DFT results

Q: What does DFT-LDA give for Ga2AsBr [Pmn21]?
A: The hole mass (harmonic mean over directions) is 1.043 m_e.

Q: What does DFT (PBEsol) give for Sr3CdF8 [Pm-3m]?
A: The hole mass (harmonic mean over directions) is 3.466 m_e, the shear modulus (Hill average) is 31.55 GPa, the Young's modulus (Hill average) is 83.77 GPa, the highest zone-centre vibration of the computed cell is 362.2 cm⁻¹, the energy of mixing from CdF2 and SrF2 in the Fm-3m structure is 17.01 meV/atom and the Poisson's ratio (Hill average) is 0.328.